First-principles data

Ta_Zr in m-zirconium dioxide (total magnetization (μB): 0 for q = +1, 1 for q = 0) was studied in DD-r²SCAN (remark: such values missed their lab check), where its E(q = +1, Req of q = 0) − E(q = +1, Req of q = +1) equals 0.89 eV, its HR factor, q = +1, starting at the q = 0 geometry equals 14, its 1D effective phonon energy ħΩ, charge +1, +1/0 CCD equals 58 meV, its E(q = 0, Req of q = +1) − E(q = 0, Req of q = 0) equals 0.81 eV, its HR factor, q = 0, starting at the q = +1 geometry equals 13 and its 1D effective phonon energy ħΩ, charge 0, +1/0 CCD equals 55 meV.

Within r²SCAN+rVV10 with HSE06 band edges, Ru_i in orthorhombic germanium selenide (remark: a lower state may be missing; a charge may not be stable; unreliable, as a larger cell changes the relaxation energy greatly) is found to have a relaxation energy for hole capture in charge state -1 of 0.26 eV.

Within HISS, Mn_Si in sinoite (disilicon dinitride oxide) (total magnetization (μB): 2 for q = +1, 3 for q = 0) (remark: such values missed their lab check) is found to have an E(q = +1, Req of q = 0) − E(q = +1, Req of q = +1) of 1.02 eV, a HR factor, q = +1, starting at the q = 0 geometry of 18, a 1D effective phonon energy ħΩ, charge +1, +1/0 CCD of 49 meV, an E(q = 0, Req of q = +1) − E(q = 0, Req of q = 0) of 1.10 eV, a HR factor, q = 0, starting at the q = +1 geometry of 19 and a 1D effective phonon energy ħΩ, charge 0, +1/0 CCD of 50 meV.

Pt_i in gallium arsenide (GaAs) (total magnetization (μB): 1 for q = +1, 0 for q = 0) was studied in HISS (remark: such values missed their lab check), where its E(q = +1, Req of q = 0) − E(q = +1, Req of q = +1) equals 0.26 eV, its HR factor, q = +1, starting at the q = 0 geometry equals 24, its 1D effective phonon energy ħΩ, charge +1, +1/0 CCD equals 11 meV, its E(q = 0, Req of q = +1) − E(q = 0, Req of q = 0) equals 0.34 eV, its HR factor, q = 0, starting at the q = +1 geometry equals 32 and its 1D effective phonon energy ħΩ, charge 0, +1/0 CCD equals 11 meV.

Interstitial F next to interstitial F in InGaZnO4 (P2/m) (with its cations ordered, net spin 0 μB at charge 0 and 1 μB at charge -1, in a metastable form at charge 0) was studied in DD-r²SCAN (remark: a lower electronic state was found; it has rearranged away from the named sites; one charge is never the lowest (negative U); such values missed their lab check), where its E(q = 0, Req of q = -1) − E(q = 0, Req of q = 0) equals 2.56 eV.

Within HISS, N on O's site in alpha-Al2O3 (R-3c) (net spin 1 μB at charge +4 and 0 μB at charge +3) (remark: it has rearranged away from the named sites; the same atoms are lower as another defect; an unsure charge correction; such values missed their lab check) is found to have an E(q = +4, Req of q = +3) − E(q = +4, Req of q = +4) of 1.89 eV, a HR factor, q = +4, starting at the q = +3 geometry of 29, a 1D effective phonon energy ħΩ, charge +4, +4/+3 CCD of 60 meV, an E(q = +3, Req of q = +4) − E(q = +3, Req of q = +3) of 2.01 eV, a HR factor, q = +3, starting at the q = +4 geometry of 30 and a 1D effective phonon energy ħΩ, charge +3, +4/+3 CCD of 61 meV.

A nearest-neighbor Al_Si–v_O pair in low quartz (silica) (spin magnetic moments of 0 and 1 μB in charge states +1 and 0, respectively, metastable in charge state 0) was studied in r²SCAN (remark: one charge is never the lowest (negative U); from an extrapolated curve; such values missed their lab check), where its E(q = 0, Req of q = +1) − E(q = 0, Req of q = 0) equals 1.88 eV.

Within HISS, a nearest-neighbor Mn_Ga–v_N pair in gallium nitride (GaN) (total magnetization (μB): 3 for q = +2, 4 for q = +1) (remark: a lower electronic state was found; such values missed their lab check) is found to have an E(q = +2, Req of q = +1) − E(q = +2, Req of q = +2) of 0.70 eV, a HR factor, q = +2, starting at the q = +1 geometry of 16, a 1D effective phonon energy ħΩ, charge +2, +2/+1 CCD of 38 meV, an E(q = +1, Req of q = +2) − E(q = +1, Req of q = +1) of 0.83 eV, a HR factor, q = +1, starting at the q = +2 geometry of 19 and a 1D effective phonon energy ħΩ, charge +1, +2/+1 CCD of 39 meV.